| compound | space group | theory | density of states at the Fermi energy including spin-orbit interaction [per eV per atom] |
|---|---|---|---|
| In2Pt3NiLa2 | No. 156 | DFT-r2SCAN | 0.51 |